Calculated properties

[PBEsol+DMFT] CoPt8 [I4/mmm], (110) surface, 5.8 Å film: maximum PM-phase persistent d-shell moment = 1.812 Bohr magnetons, instantaneous d-shell moment (maximum over sites) = 2.014 Bohr magnetons
[PBEsol+DMFT] PdSi7O16 [P1, no. 1], far pair: maximum PM-phase persistent d-shell moment = 1.156 Bohr magnetons, instantaneous d-shell moment (maximum over sites) = 1.537 Bohr magnetons
[PBEsol+DMFT] Hf4NbC5 [C2/m]: maximum PM-phase persistent d-shell moment = 0.087 Bohr magnetons, instantaneous d-shell moment (maximum over sites) = 1.645 Bohr magnetons
[PBEsol+DMFT] Rb2PdH4(100) surface [P4_2/mnm, no. 136], 8.7 Å film: maximum PM-phase persistent d-shell moment = 0.019 Bohr magnetons, instantaneous d-shell moment (maximum over sites) = 0.660 Bohr magnetons
[PBEsol+DMFT] ZrTi4Fe5 [P4/mmm]: maximum PM-phase persistent d-shell moment = 0.188 Bohr magnetons, instantaneous d-shell moment (maximum over sites) = 1.676 Bohr magnetons, QP mass enhancement = 1.332
[PBEsol+DMFT] Pd9Sn2Bi [P4/mmm, no. 123], Cd_{Sn} defect, 25% Cd: maximum PM-phase persistent d-shell moment = 0.011 Bohr magnetons, instantaneous d-shell moment (maximum over sites) = 0.672 Bohr magnetons
[PBEsol+DMFT] Fe3Sn [P6_3/mmc, no. 194]: maximum PM-phase persistent d-shell moment = 1.645 Bohr magnetons, instantaneous d-shell moment (maximum over sites) = 2.249 Bohr magnetons, QP mass enhancement = 4.324
[PBEsol+DMFT] Ti6CO2 [P-31m, no. 162]: maximum PM-phase persistent d-shell moment = 0.147 Bohr magnetons, instantaneous d-shell moment (maximum over sites) = 1.591 Bohr magnetons
[PBEsol+DMFT] MoZnInF6 [P312]: maximum PM-phase persistent d-shell moment = 2.873 Bohr magnetons, instantaneous d-shell moment (maximum over sites) = 2.967 Bohr magnetons
[PBEsol+DMFT] titanium mononitride: maximum PM-phase persistent d-shell moment = 0.082 Bohr magnetons, instantaneous d-shell moment (maximum over sites) = 1.427 Bohr magnetons
[PBEsol+DMFT] Ta4CoP [I422, no. 97], C_{P} defect, 1 in 4: maximum PM-phase persistent d-shell moment = 0.137 Bohr magnetons, instantaneous d-shell moment (maximum over sites) = 1.462 Bohr magnetons
[PBEsol+DMFT] Sc2CoGa [Fm-3m, no. 225], neutral Sc_{Ga} defect, 32-atom cell (remark: not the ground state): maximum PM-phase persistent d-shell moment = 0.687 Bohr magnetons, instantaneous d-shell moment (maximum over sites) = 1.565 Bohr magnetons
[PBEsol+DMFT] Ag4CdGe2S7 [Cc, no. 9], Ni_{Ag} defect (site 4 of 4), 1 in 8: maximum PM-phase persistent d-shell moment = 0.925 Bohr magnetons, instantaneous d-shell moment (maximum over sites) = 1.037 Bohr magnetons
[PBEsol+DMFT] Zr3Ir2RhGa3 [P-62m]: maximum PM-phase persistent d-shell moment = 0.053 Bohr magnetons, instantaneous d-shell moment (maximum over sites) = 1.181 Bohr magnetons, QP mass enhancement = 1.015
[PBEsol+DMFT] Co3Ni8 [C2/m], (100) surface, 3.8 Å film: maximum PM-phase persistent d-shell moment = 1.517 Bohr magnetons, instantaneous d-shell moment (maximum over sites) = 1.829 Bohr magnetons
[PBEsol+DMFT] Ruddlesden-Popper Sr3Fe2O6, Cd_{Fe} defect, 1 in 8 (remark: not the ground state): maximum PM-phase persistent d-shell moment = 4.607 Bohr magnetons, instantaneous d-shell moment (maximum over sites) = 4.646 Bohr magnetons
[PBEsol+DMFT] VSnS3Te [P3m1], neutral S-on-Te antisite, 24-atom cell: maximum PM-phase persistent d-shell moment = 1.099 Bohr magnetons, instantaneous d-shell moment (maximum over sites) = 2.097 Bohr magnetons
[PBEsol+DMFT] Hf2CrSi2 [P4/mbm]: maximum PM-phase persistent d-shell moment = 0.581 Bohr magnetons, instantaneous d-shell moment (maximum over sites) = 2.067 Bohr magnetons, QP mass enhancement = 1.355
[PBEsol+DMFT] Mg2MnCl6 [C2/m, no. 12], ultrathin sheet, 2 layers: maximum PM-phase persistent d-shell moment = 4.868 Bohr magnetons, instantaneous d-shell moment (maximum over sites) = 4.880 Bohr magnetons
[PBEsol+DMFT] Nb2AlCo5 [C222, no. 21]: maximum PM-phase persistent d-shell moment = 0.586 Bohr magnetons, instantaneous d-shell moment (maximum over sites) = 1.738 Bohr magnetons, QP mass enhancement = 1.650
[PBEsol+DMFT] MnFe2F8 [I-42m, no. 121] (remark: not the ground state): maximum PM-phase persistent d-shell moment = 4.904 Bohr magnetons, instantaneous d-shell moment (maximum over sites) = 4.913 Bohr magnetons
[PBEsol+DMFT] La5FeAg2 [Pbam, no. 55]: maximum PM-phase persistent d-shell moment = 0.175 Bohr magnetons, instantaneous d-shell moment (maximum over sites) = 1.742 Bohr magnetons, QP mass enhancement = 1.047
[PBEsol+DMFT] CaNi4Si6(001) surface [I-42m, no. 121], 12.6 Å film: maximum PM-phase persistent d-shell moment = 0.037 Bohr magnetons, instantaneous d-shell moment (maximum over sites) = 0.963 Bohr magnetons, QP mass enhancement = 1.069
[PBEsol+DMFT] InFeIr2O7 [Imma, no. 74] (remark: not the ground state): maximum PM-phase persistent d-shell moment = 4.721 Bohr magnetons, instantaneous d-shell moment (maximum over sites) = 4.753 Bohr magnetons
[PBEsol+DMFT] Co3Ag2Al(100) surface [C2/m, no. 12], 12.2 Å film: maximum PM-phase persistent d-shell moment = 1.417 Bohr magnetons, instantaneous d-shell moment (maximum over sites) = 1.770 Bohr magnetons, QP mass enhancement = 3.266
[PBEsol+DMFT] IrNi7 [Fm-3m, no. 225], In_{Ir} defect, 1 in 4: maximum PM-phase persistent d-shell moment = 0.498 Bohr magnetons, instantaneous d-shell moment (maximum over sites) = 1.051 Bohr magnetons
[PBEsol+DMFT] Nb3B2 [P4/mbm, no. 127]: maximum PM-phase persistent d-shell moment = 0.000 Bohr magnetons, instantaneous d-shell moment (maximum over sites) = 1.693 Bohr magnetons
[PBEsol+DMFT] Co3Cu [P4/mmm, no. 123]: maximum PM-phase persistent d-shell moment = 0.815 Bohr magnetons, instantaneous d-shell moment (maximum over sites) = 1.610 Bohr magnetons, QP mass enhancement = 2.293
[PBEsol+DMFT] ordered MnP0.5As0.5 [Pmn2_1, no. 31]: maximum PM-phase persistent d-shell moment = 1.283 Bohr magnetons, instantaneous d-shell moment (maximum over sites) = 2.236 Bohr magnetons
[PBEsol+DMFT] Hf3NbAg4Ge8 [I4mm, no. 107]: maximum PM-phase persistent d-shell moment = 0.070 Bohr magnetons, instantaneous d-shell moment (maximum over sites) = 1.743 Bohr magnetons, QP mass enhancement = 1.016
[PBEsol+DMFT] ordered ReO3-type FeZrF6, neutral Va_{Fe} defect, 32-atom cell (remark: doubtful: the run may have ended in a false, metastable or unconverged electronic or spin state): maximum PM-phase persistent d-shell moment = 4.851 Bohr magnetons, instantaneous d-shell moment (maximum over sites) = 4.865 Bohr magnetons
[PBEsol+DMFT] BaNd2CoO5 [Immm, no. 71]: maximum PM-phase persistent d-shell moment = 2.802 Bohr magnetons, instantaneous d-shell moment (maximum over sites) = 2.848 Bohr magnetons